Calculated properties

r2SCAN run on Nb₃Mo₃Hg (#129) (remark: the magnetic order is undecided) finished: largest atomic moment = 0.19 μB, magnetisation = 0.00 T, size of the spin polarisation at Fermi level = 0.00 %, lead of parallel spins over the best other order = -1 meV per magnetic atom
r2SCAN run on HfZrCu₂Sn₈Sb₄ (#139) finished: formation energy = 0.00 eV/atom